When an Y$_{3}$Ni$_{8}$Ge$_{8}$(118) slab (No. 139) is calculated with r2SCAN, the adsorption energy of whole H2O in r2SCAN is -1.07 eV.
When AgPb2Nb3O10 (Imm2) is calculated with HSEsol, the magnetic moment is 0.00 μB per atom.
We ran PBEsol on PbZn6Pd7F42 (R-3) and found that its volume is 12.7 Å³ per atom.
When CaZr$_{2}$ON$_{2}$ (No. 129) is calculated with r2SCAN, the density is 5.90 g/cm³, the energy above competing phases is 62 meV/atom, the cohesive energy is 6.63 eV/atom and the states at Fermi level is 0.25 per eV per atom.
When ScGeBi (No. 63) is calculated with r2SCAN, the bulk modulus is 58 GPa.
When Ba$_{2}$Sr$_{2}$HfZr$_{3}$O$_{12}$ (No. 6) is calculated with r2SCAN, the calculated band gap is 4.10 eV.
When CsCd$_{2}$F$_{5}$·2H$_{2}$O (No. 71) is calculated with HSE06, the calculated band gap is 5.46 eV.
When Sr$_{2}$YSbO$_{6}$ (No. 225) is calculated with r2SCANh, the formation energy is -2.90 eV per atom.
We ran r2SCAN+U+rVV10 on CuRe2O8 (P-1) and found that its density is 5.87 g/cm³ and its energy above competing phases is -56 meV/atom.
We ran r2SCAN+U, scaled to measurement on CaLaLuHfO6 (Pc) and found that its energy of Mn²⁺'s emission from r2SCAN+U is 2.10 eV.
When Mg (No. 10) is calculated with r2SCAN+rVV10, the density is 1.64 g/cm³, the energy above competing phases is 60 meV/atom, the cohesive energy is 1.76 eV/atom and the states at Fermi level is 0.36 per eV per atom. In the lab, Mg (P63/mmc) shows a density of 1.74 g/cm³ (cast) and a cohesive energy of 35 kcal/mol (298 K).
When LiCoH3 (Pm-3m) is calculated with r2SCAN, the volume is 6.7 Å³ per atom.
When Sc3GaAs4 (P-43m) is calculated with r2SCAN, the formation energy is -0.86 eV per atom.
We ran PBEsol on a Sm$_{4}$Re$_{3}$Al$_{5}$(100) slab (No. 20) and found that its work function is 4.04 eV.
When BaGdO$_{2}$F (No. 74) is calculated with r2SCAN, the volume is 17.5 Å³ per atom.
We ran r2SCAN+rVV10 on Ta9S16 (P63mc) and found that its formation energy is -1.19 eV per atom.
When Sc2Ni2In (Immm) is calculated with r2SCAN, the magnetic moment is 0.00 μB per atom.
When B2 PdAl (No. 221) (compare: structure) is calculated with RPBE, the volume in RPBE is 14.87 Å³ per atom and the formation energy in RPBE is -0.846 eV per atom. When PdAl (phase not stated) is measured, the formation enthalpy is -185 kJ/mol.
We ran r2SCAN on an AuAlTe$_{2}$(102) slab (No. 122) and found that its surface energy is 0.24 J/m².
When interstitial He (He$_{\mathrm{i}}$) in monoclinic ZrO$_{2}$ (No. 14) is calculated with r2SCAN, the change of the cell's net moment with one He atom added is 0.00 μB.
We ran r2SCAN on HfAs$_{2}$O$_{7}$ (No. 205) and found that its volume is 16.9 Å³ per atom.
We ran HSE06 on CsHf8N10 (R3m) and found that its calculated band gap is 0.00 eV.
We ran PBEsol on Au2Al3Pb (P-3m1) and found that its magnetic moment is 0.00 μB per atom.
When BaScGe (No. 139) is calculated with r2SCAN, the density is 4.63 g/cm³, the energy above competing phases is 78 meV/atom, the cohesive energy is 3.98 eV/atom and the states at Fermi level is 0.23 per eV per atom.